Simulation summary

Within RPBE, Al diffusion along the Σ7 (21-30)[0001] symmetric tilt grain boundary in hcp Ru (remark: the same calculation in r2SCAN missed its lab check) is found to have a diffusion barrier of the Al_RuV_Ru pair along [45̄10] of 2.39 eV and an Al interstitial(cy) migration barrier along [0001] of 0.99 eV.